DFT results

compound  case  functional  remark  arithmetic mean of the Voigt and Reuss bulk moduli [GPa]  VRH shear modulus [GPa]
polar orthorhombic (Pca21) ZrO2 with V on 6.25% of the cation sites and N on 3.12% of the anion sites  stress-free, one quasi-random Zr30V2O62N2 cell  DFT (PBEsol)  not checked against measurements  185  93
polar orthorhombic (Pca21) HfO2 with Y on 6.25% of the cation sites and P on 6.25% of the cation sites  stress-free, one quasi-random Hf28Y2P2O64 cell  DFT (r2SCAN)  not checked against measurements  178  72